At the HSE06 level, a vanadium atom occupying a Si lattice site complexed with H at an interstitial site in 4H-silicon carbide (4H polytype, charge -2, spin 1, on the quasi-cubic site of Si, about Cs symmetry, nucleus: V with 1 H at 1.70 Å and 4 C at 2.05 to 2.10 Å, part of the defect and with the most spin) shows a Voronoi spin population of the atom of 1.822 electrons, a PAW-sphere s spin population of the atom of 0.015 electrons, a p-orbital spin population in the atom's PAW sphere of 0.013 electrons and a d-projected spin magnetization within the atom's PAW sphere of 1.795 electrons. According to PBEsol on HSE06 geometries, a Sr atom occupying a Hf lattice site complexed with an O vacancy in m-hafnium dioxide (charge +1, spin 1/2, on the O site with 3 Hf at a mean 2.08 Å, about C1 symmetry, nucleus: Hf with 7 O at 2.05 to 2.19 Å, 2.06 Å from the atom with the most spin) (remark: this charge is never the stable one) has a Voronoi spin population of the atom of -0.015 electrons. At the r2SCAN on HSE06 geometries level, Nb on Zr's site next to a vacancy of O in monoclinic ZrO2 in P21/c (charge -1, spin 1, on the O site with 4 Zr at a mean 2.21 Å, about C1 symmetry, nucleus: Zr with 6 O at 2.01 to 2.32 Å, 3.3 Å from the atom with the most spin) shows a Voronoi spin population of the atom of -0.007 electrons. According to PBEsol on HSE06 geometries, Mn at an interstitial site in zinc-blende Si₀.₅Ge₀.₅ (an ordered alloy, charge +2, spin 5/2, about Td symmetry, nucleus: Ge with 4 Si at 2.40 to 2.47 Å and 1 Mn at 2.83 Å, 2.83 Å from the atom with the most spin, mean of 6 alike) has a Voronoi spin population of the atom of 0.043 electrons. According to PBEsol on HSE06 geometries, a substitutional Au dopant complexed with a substitutional Sb dopant in diamond cubic silicon in Fd-3m, No. 227 (charge -1, spin 1/2, about Cs symmetry, nucleus: Au with 3 Si at 2.35 to 2.37 Å and 1 Sb at 2.64 Å, part of the defect and with the most spin) has a Voronoi spin population of the atom of 0.155 electrons. At the r2SCAN on HSE06 geometries level, a Ta atom occupying a Hf lattice site complexed with H at an interstitial site in ordered Hf₀.₅Zr₀.₅O₂ in Pc, No. 7 (polar orthorhombic phase, Hf and Zr in alternate (001) planes, charge -1, spin 1/2, about C1 symmetry, nucleus: Hf with 7 O at 2.09 to 2.33 Å and 1 H at 2.44 Å, 3.43 Å from the atom with the most spin) shows a Voronoi spin population of the atom of 0.030 electrons. At the r2SCAN on HSE06 geometries level, a substitutional Ru dopant in cubic diamond (carbon) (charge -1, spin 1/2, about C3v symmetry, nucleus: C with 4 C at 1.52 to 1.55 Å, 3.8 Å from the atom with the most spin, mean of 3 alike) shows a Voronoi spin population of the atom of 0.025 electrons. At the r2SCAN on HSE06 geometries level, a F atom occupying an O lattice site complexed with a Si atom occupying a La lattice site in A-lanthanum(III) oxide (charge +1, spin 1/2, on the O site with 6 La at a mean 2.73 Å, about C1 symmetry, nucleus: La with 7 O at 2.32 to 2.88 Å, 3.76 Å from the atom with the most spin) (remark: this charge is never the stable one; the cell is far too small for this state) shows a Voronoi spin population of the atom of 0.111 electrons. According to DD-PBE0 on HSE06 geometries, a Te atom occupying a P lattice site complexed with a Ga vacancy in zinc-blende gallium(III) phosphide (charge +1, spin 3/2, about C3v symmetry, nucleus: P with 3 Ga at 2.35 to 2.37 Å, with the most spin, mean of 3 alike) (remark: the ground state is unsure) has a Voronoi spin population of the atom of 0.594 electrons. According to DD-PBE0 on HSE06 geometries, an Y atom occupying an Al lattice site complexed with an Al vacancy in corundum (aluminium oxide) (charge 0, spin 1/2, about C1 symmetry, nucleus: Y with 7 O at 2.09 to 2.83 Å, part of the defect, 7.11 Å from the atom with the most spin) (remark: a lower, rearranged state exists) has a Voronoi spin population of the atom of 0.000 electrons. At the r2SCAN on HSE06 geometries level, Cu on Y's site in cubic Y2O3 in Ia-3 (charge -1, spin 1/2, on the Y site with 6 O at a mean 2.28 Å, about C1 symmetry, nucleus: Y with 6 O at 2.24 to 2.32 Å, 3.29 Å from the atom with the most spin) shows a Voronoi spin population of the atom of -0.002 electrons. According to PBEsol on HSE06 geometries, a Ti atom occupying a Hf lattice site complexed with an Y atom occupying a Hf lattice site in hafnon (hafnium orthosilicate) (charge 0, spin 1/2, about C1 symmetry, nucleus: Hf with 8 O at 2.08 to 2.69 Å, 4.74 Å from the atom with the most spin) has a Voronoi spin population of the atom of 0.002 electrons. At the r2SCAN on HSE06 geometries level, Zr on In's site next to a vacancy of In in bixbyite In2O3 in Ia-3 (charge -1, spin 1/2, on the In site with 6 O at a mean 2.18 Å and the In site with 6 O at a mean 2.19 Å, about C1 symmetry, nucleus: In with 6 O at 2.10 to 2.27 Å, 2.22 Å from the atom with the most spin) (remark: this charge is never the stable one) shows a Voronoi spin population of the atom of -0.007 electrons. At the PBEsol on HSE06 geometries level, Mn on Ga's site next to O on N's site in wurtzite GaN in P63mc (charge 0, spin 5/2, about Cs symmetry, nucleus: Mn with 3 N at 2.05 Å and 1 O at 2.16 Å, part of the defect and with the most spin) shows a Voronoi spin population of the atom of 4.382 electrons. According to DD-PBE0 on HSE06 geometries, a N atom occupying an O lattice site complexed with an O vacancy in rock-salt magnesia (charge +2, spin 1/2, about C2 symmetry, nucleus: Mg with 5 O at 2.08 to 2.13 Å and 1 N at 2.22 Å, 2.22 Å from the atom with the most spin, mean of 2 alike) has a Voronoi spin population of the atom of -0.003 electrons. At the r2SCAN on HSE06 geometries level, W on Sn's site in rutile SnO2 in P42/mnm (charge +1, spin 1/2, about D2h symmetry, nucleus: W with 6 O at 1.95 to 1.99 Å, part of the defect and with the most spin) (remark: sensitive to the k-mesh) shows a Voronoi spin population of the atom of 0.735 electrons.